[rev-vdW-DF2//r2SCAN+rVV10] SiH4 adsorbed on α-cristobalite SiO2(101) with a mixed termination of 2.4 trimethylsiloxy and 2.4 OH nm⁻², non-dissociative adsorption, θ = 0.61 nm⁻² (remark: not checked against measurements; one of several forms of this termination): adsorption energy (negative if bound) = -0.25 eV